First-principles data

the anatase polymorph of TiO2 ((001) film clamped to the lattice of SrVO3, space group I41/amd) was studied in PBEsol (remark: not checked against measurements), where its theoretical band gap E_g equals 2.04 eV.

Within ωB97X-D3(BJ), gaseous TaH2F3⁺ (doublet, rearranged, cation of: trifluorodihydridotantalum) is found to have a highest Hirshfeld-partitioned spin population at a single H center of 0.03 and a Hirshfeld spin on each F of 0.01.

Within PBEsol + Boltzmann transport, hcp Ru(10-10) roughened by 0.25 monolayer of its own atoms on random lattice sites (mean of 2 samples, cut with its top layer 0.78 Å above the next, 92 Å² surface cell) (remark: the same calculation in r2SCAN missed its lab check) is found to have a surface diffuseness 1 − p (0 = fully specular) of 0.847, a one surface's contribution to (ρ − ρ_0)d in a thick film, averaged over all current directions of 5.74 μΩ cm nm, a Δρ·d per surface, thick-film limit, I ∥ [1-210] of 7.79 μΩ cm nm and a Δρ·d per surface, thick-film limit, I ∥ [0001] of 3.70 μΩ cm nm.

The reaction Ga (adatom) + In (top layer) → Ga (top layer) + In (adatom) (an adatom's exchange into the top layer) on clean InP (110) (1.47 nm² cell) was studied in HSE06-D3(BJ)//r²SCAN+rVV10 (remark: not checked against measurements), where its reaction energy equals -0.43 eV and its ΔE_r to the product at the lowest-energy site found equals -0.52 eV.

individual Pt atom on free-standing graphene with a pore-6 defect (six atoms of one ring removed) and 6 O substitutionals on the rim sites was studied in RPBE on r²SCAN+rVV10 geometries (remark: not checked against measurements), where its permeation barrier across the sheet, referenced to the landing site equals 2.02 eV.

Within ωB97X-D3(BJ), Ni(CH2CHCH2)Cp + BH3 → NiHCp + BH2CH2CHCH2 (ligand exchange, gas phase) is found to have a distance between the Ni and C atoms of the reacting bond in the first reactant of 1.94 Å, a Ni–C Mayer bond order in the first reactant (reacting bond) of 1.96, a Hirshfeld charge of Ni in the first reactant of 0.10 e, a length of the boron–hydrogen bond that reacts in the second reactant of 1.20 Å, a B-H Mayer BO (reacting bond, reactant 2) of 0.98 and a Hirshfeld charge of the boron atom in the second reactant of 0.18 e.

Within CCSD(T)//ωB97X-D3(BJ), the gas-phase ion-pair formation e⁻ + AlMe2I → AlMe2⁺ + I⁻ + e⁻ (remark: not checked against measurements) is found to have a thermochemical threshold E_th(0 K) of 6.97 eV.

the aqueous conversion of [Co(SO4)2(H2O)4]²⁻ (octahedral, quartet, ligand bound by 2 sulfuryl O) to [Co(SO4)2(H2O)3]²⁻ (octahedral, quartet, ligand bound by 3 sulfuryl O) (balanced by liquid water; ligand, in any protonation state: sulfate) was studied in PBE0-D3(BJ)/SMD//B3LYP-D4 with no outer waters (remark: not checked against measurements), where its change in standard Gibbs free energy at 25 °C equals 4.0 kJ mol⁻¹.

Within r²SCAN, S at the Σ13 (431)[-111] symmetric tilt grain boundary in fcc Cu (most stable interstitial site, one solute atom per 0.98 nm²) (remark: this method missed its lab check) is found to have an energy change on moving the solute from a substitutional site in bulk Cu to the segregation site of -0.79 eV.

Within transition-state theory on optB88-vdW//r²SCAN+rVV10, the reaction Ru(EtCp)2 → C14H17Ru* + H* (by C-H scission, on the surface's metal atoms; Ru(EtCp)2 = bis(ethylcyclopentadienyl)ruthenium) at a full inhibitor layer of N,N-dimethylaniline (bound by PhNMe2 → C8H10N* + ½ H2; 2.2 per nm²) on TiN(100) (clean surface) (1.78 nm² cell, gas at 10 Pa) (remark: not checked against measurements; a higher saddle may lie on the way; assumes that the H is carried off; its electronic state is in doubt; with estimated vibrations) is found to have a common logarithm of the net per-site reaction rate in s⁻¹ at 150 °C, competition from other reactions ignored of -26.3, a common logarithm of the net per-site reaction rate in s⁻¹ at 250 °C, competition from other reactions ignored of -21.4 and a common logarithm of the net per-site reaction rate in s⁻¹ at 350 °C, competition from other reactions ignored of -18.1.

copper at the Σ9 (221)[1-10] symmetric tilt grain boundary in fcc aluminum (substituting for Al 0.6 Å from the boundary plane, one solute atom per 0.96 nm²) was studied in r²SCAN (remark: this method missed its lab check), where its energy change on moving the solute from a substitutional site in bulk Al to the segregation site equals -0.21 eV.

C on O's site next to Si on Hf's site in monoclinic HfO2 (P21/c) (charge +3, spin 1/2, on the O site with 3 Hf at a mean 2.08 Å, about C1 symmetry, nucleus: Si with 4 O at 1.71 to 1.83 Å and 1 C at 1.84 Å, part of the defect, 1.84 Å from the atom with the most spin) was studied in r²SCAN on HSE06 geometries, where its atomic spin population (Voronoi partitioning) equals 0.022 electrons.

A C atom (in C3H8N; bonded to 2 H, N and C) of the adsorbed product of the step Hf(NEtMe)4 → Hf(NEtMe)3* + NEtMe* on bare Si(100), with buckled dimers (p(2×2)) (coverage 0.85 per nm²) was studied in HSE06 ΔSCF on r²SCAN+rVV10 geometries (remark: its lab check passed, but had no case like this; the product may have lower forms), where its E_B(C 1s) (adsorbate-free surface E_vac = 0, calibrated to one experimental line) equals 290.41 eV.

Within r²SCAN, a Ga atom (bonded to 5 O; 3.82 Å from the defect) at interstitial H (charge -1; as H on metal; nearest metals Zn at 1.7 Å, Zn at 1.7 Å, Zn at 2.7 Å, In at 2.9 Å and Zn at 3.0 Å) in non-crystalline In–Ga–Zn oxide with [In]:[Ga]:[Zn] = 1:1:2 (remark: not checked against measurements; a learned potential made the glass; usually not the lowest form at this charge; without the cell's charged background, about 0.2 eV higher per unit of positive charge; with the core hole its sign may differ) is found to have a Ga 1s XPS binding energy shift (initial-state approximation) referenced to the mean of all Ga sites in the defect-free film of 0.18 eV and an initial-state gallium 1s core-electron binding energy minus that of the same atom without the defect of 0.03 eV.

Within scalar-relativistic Hartree-Fock, a neutral Ne atom interacting with a neutral Cs atom in vacuum (lowest electronic state found, relative to the separate atoms) (remark: not checked against measurements; the basis may hold a barely bound electron too tightly) is found to have a pair interaction energy at an interatomic distance of 0.35 Å of 2789.6 eV.

Within ωB97M-V//ωB97X-D3(BJ), gaseous MoOS⁺ (cation of: oxosulfidomolybdenum) is found to have a 2S+1 (ground state) of 2.